Calculated properties

## InAlN2 (space group P4/mmm, tetragonal)
PBE+D3 results
remark: doubtful: the cell and its end members may not have kept one structure
mixing enthalpy with respect to Fm-3m AlN and Fm-3m InN: 324.8 meV atom⁻¹